First-principles data

crystal & symmetry & system & functional & remark & surface energy per unit area [J/m^2] \\
\hline
orthorhombic S3 Sc2 & Fddd & (010) surface plane, thickness t = 7.7 Å & hybrid DFT (HSE06) & - & 0.52 \\
trigonal Ir3 Mg2 Sb1 & P-3m1 & (10-10) surface plane, thickness t = 7.7 Å & DFT (r2SCAN) & - & 1.71 \\
tetragonal Ca5 In4 Zn1 & P4/mmm & (110) surface plane, thickness t = 5.3 Å & hybrid DFT (HSE06) & doubtful: it includes the strain energy of another functional's geometry & 0.64 \\
trigonal La2 Pd6 Zn1 & P-3m1 & (0001) surface plane, thickness t = 11.7 Å & r2SCAN+SOC & - & 1.02 \\
cubic Ni1 Ru1 Sc1 Zn1 & F-43m & (110) surface plane, thickness t = 4.3 Å & SevenNet-0 (machine-learned potential) & - & 1.27 \\
tetragonal Ag1 Cu1 In2 Se4 & I-42m & (100) surface plane, thickness t = 14.8 Å & HSEsol & doubtful: it includes the strain energy of another functional's geometry & 0.86 \\
hexagonal Cu1 In3 Ir2 Mg3 & P-62m & (10-10) surface plane, thickness t = 6.6 Å & DFT-PBEsol & - & 1.40 \\
tetragonal Fe4 Mg1 Sn6 & I-42m & (001) surface plane, thickness t = 9.5 Å & DFT (r2SCAN) & - & 0.63 \\
cubic Ca3 Ir4 Sn4 & I-43m & (001) surface plane, thickness t = 8.0 Å & DFT-PBEsol & - & 1.42 \\
cubic Ba1 Pt1 Sr1 & F-43m & (110) surface plane, thickness t = 10.5 Å & DFT-PBEsol & - & 0.50 \\
orthorhombic Cu1 Nb1 Sn1 & Pnma & (010) surface plane, thickness t = 7.8 Å & DFT-PBEsol & - & 1.84 \\
C40 NbGe₂ & - & (0001) surface plane, thickness t = 9.0 Å & r2SCAN+SOC & doubtful: it includes the strain energy of another functional's geometry & 1.89 \\
triclinic Cu2 La1 Ni1 & P-1 & (001) surface plane, thickness t = 18.0 Å & SG4 & doubtful: it includes the strain energy of another functional's geometry & 1.38 \\
monoclinic Cu2 Hf1 S2 Se1 & C2/m & (001) surface plane, thickness t = 19.9 Å & hybrid DFT (HSE06) & - & 0.33 \\
orthorhombic La3 P2 Pt3 & Cmcm & (110) surface plane, thickness t = 7.8 Å & DFT (LDA) & doubtful: it includes the strain energy of another functional's geometry & 1.50 \\
orthorhombic I1 Na1 O3 & Pnma & (100) surface plane, thickness t = 6.4 Å & DFT (LDA) & doubtful: it includes the strain energy of another functional's geometry & 0.52 \\